{"formula": "Ca3STe2", "sg": "P63/mmc", "case": "(10-10) face, thickness t = 7.3 Å", "xc": "LDA", "remark": "doubtful: the cells may differ in a second way, such as a distortion that only some of them made, so their differences needn't come from the stated change", "ionization potential [eV]": 4.23}
{"formula": "potassium gold chloride (K5AuCl4)", "sg": "C2/m", "case": "(010) face, thickness t = 8.9 Å", "xc": "r2SCAN+rVV10", "ionization potential [eV]": 5.02}
{"formula": "Pb2ZnO2Cl2", "sg": "C2/m", "case": "sheet, 1 layer", "xc": "HSE06", "ionization potential [eV]": 6.49}
{"formula": "AgZnAsO4", "sg": "I-4", "case": "(100) surface, 5.0 Å film", "xc": "HISS+SOC", "ionization potential [eV]": 7.97}
{"formula": "calcium titanium fluoride (CaTiF6)", "sg": "Fm-3m", "case": "(001) face, thickness t = 8.2 Å", "xc": "r2SCAN+D3(BJ)", "ionization potential [eV]": 10.03}
{"formula": "BaVRuO6", "sg": "P312", "case": "(11-20) surface, 5.1 Å film", "xc": "r2SCAN+D3(BJ)-ATM", "remark": "not the ground state", "ionization potential [eV]": 5.83}
{"formula": "potassium zinc antimonide (K4ZnSb2)", "sg": "R-3m", "case": "(11-20) face, thickness t = 11.9 Å", "xc": "HSE06", "ionization potential [eV]": 3.28}
{"formula": "Cs-Rb-Tl-Bi compound CsRbTlBi", "sg": "Imm2", "case": "(010) face, thickness t = 12.5 Å", "xc": "r²SCAN", "ionization potential [eV]": 1.93}
{"formula": "InGaB2As4", "sg": "P1", "case": "(010) surface, 9.2 Å film", "xc": "HISS", "ionization potential [eV]": 5.58}
{"formula": "indium gallium antimonide (In2GaSb3)", "sg": "Imm2", "case": "(010) face, thickness t = 20.3 Å", "xc": "LDA", "ionization potential [eV]": 4.50}
{"formula": "InAl5As6", "sg": "C2", "case": "(100) surface, 12.2 Å film", "xc": "PBEsol", "ionization potential [eV]": 5.32}
{"formula": "rutile MgF2", "case": "(110) face, thickness t = 13.1 Å", "xc": "HSE06", "ionization potential [eV]": 10.53}
{"formula": "titanium tin sulfide (TiSnS4)", "sg": "P21/c", "case": "(001) face, thickness t = 9.1 Å", "xc": "HSE06", "ionization potential [eV]": 5.80}
{"formula": "Pb4S3Se", "sg": "Pmmn", "case": "(100) face, thickness t = 10.5 Å", "xc": "r²SCAN", "ionization potential [eV]": 4.43}
{"formula": "barium magnesium arsenide (BaMg2As2)", "sg": "I4/mmm", "case": "(100) face, thickness t = 12.9 Å", "xc": "r²SCAN", "ionization potential [eV]": 3.96}
{"formula": "magnesium cadmium selenide (MgCdSe2)", "sg": "R-3m", "case": "(11-20) face, thickness t = 3.9 Å", "xc": "LDA", "ionization potential [eV]": 5.58}
{"formula": "cadmium mercury sulfide (Cd3Hg2S5)", "sg": "Imm2", "case": "(010) face, thickness t = 10.3 Å", "xc": "PBEsol", "ionization potential [eV]": 5.85}
{"formula": "indium gallium telluride (InGaTe2)", "sg": "P3m1", "case": "2D sheet, 2-layer", "xc": "rev-vdW-DF2", "remark": "doubtful", "ionization potential [eV]": 5.12}
{"formula": "barium zinc silicide (BaZnSi)", "sg": "P63/mmc", "case": "(11-20) face, thickness t = 6.4 Å", "xc": "HSE06", "ionization potential [eV]": 3.31}
{"formula": "K2NiF4-type Ca2SiO4", "case": "(001) face, thickness t = 17.4 Å", "xc": "PBEsol", "ionization potential [eV]": 4.02}
{"formula": "Cd5S4Se", "sg": "I-4", "case": "(100) surface, 13.9 Å film", "xc": "r²SCAN", "ionization potential [eV]": 6.03}
{"formula": "Cs2GeSeTe", "sg": "P21/m", "case": "(010) face, thickness t = 4.4 Å", "xc": "r²SCAN", "ionization potential [eV]": 3.01}
{"formula": "PtTl2Cl4Br2", "sg": "I4/mmm", "case": "(101) face, thickness t = 5.7 Å", "xc": "r²SCAN", "ionization potential [eV]": 6.87}
{"formula": "Ga4NP2Sb", "sg": "P3m1", "case": "(11-20) face, thickness t = 3.8 Å", "xc": "BLYP", "ionization potential [eV]": 5.05}
{"formula": "SnZrS3Se", "sg": "Pmn21", "case": "2D sheet, 2-layer", "xc": "r2SCAN+D3(BJ)", "remark": "doubtful", "ionization potential [eV]": 6.64}
{"formula": "CdNaPS4", "sg": "I-4", "case": "(100) face, thickness t = 9.6 Å", "xc": "TASK", "ionization potential [eV]": 6.23}
{"formula": "Ga2S2Te", "sg": "Cc", "case": "(010) face, thickness t = 6.9 Å", "xc": "HSE06", "ionization potential [eV]": 6.05}
{"formula": "In4Se3S", "case": "P_S (site 2 of 2) in a sheet, 1/4 substitution", "xc": "r²SCAN", "ionization potential [eV]": 6.05}
{"formula": "Ca2CrN3", "sg": "P-1", "case": "(100) surface, 4.7 Å film", "xc": "r²SCAN", "ionization potential [eV]": 2.72}
{"formula": "yttrium tungsten nitride (YWN3)", "sg": "Pmc21", "case": "(010) face, thickness t = 5.9 Å", "xc": "LDA", "ionization potential [eV]": 5.62}
{"formula": "geikielite (TiMgO3)", "case": "(10-11) face, thickness t = 12.5 Å", "xc": "PBEsol", "ionization potential [eV]": 6.24}
{"formula": "cobalt aluminum fluoride (CoAlF6)", "sg": "R-3", "case": "(10-10) face, thickness t = 7.2 Å", "xc": "HSE06", "ionization potential [eV]": 10.73}